Simulation summary

Compound; Space group; Theory; Result
CsUP₃O₁₁; P2₁/c, #14; r2SCAN; single-crystal elastic constant C46 1.7 GPa
Sc₂AgC; R3̄m, #166; r2SCAN; "single-crystal elastic constant C11 168 GPa; single-crystal elastic constant C12 44.6 GPa; single-crystal elastic constant C13 69.2 GPa; single-crystal elastic constant C33 101 GPa; single-crystal elastic constant C44 36.8 GPa; single-crystal elastic constant C14 17.6 GPa"
YBO3; Cmcm; r2SCAN; "single-crystal elastic constant C11 281 GPa; single-crystal elastic constant C12 84.9 GPa; single-crystal elastic constant C13 130 GPa; single-crystal elastic constant C22 287 GPa; single-crystal elastic constant C23 129 GPa; single-crystal elastic constant C33 344 GPa"
C11H12N2OS; P-1; r2SCAN+rVV10; "single-crystal elastic constant C45 0.3 GPa; single-crystal elastic constant C46 -2.2 GPa; single-crystal elastic constant C56 0.3 GPa"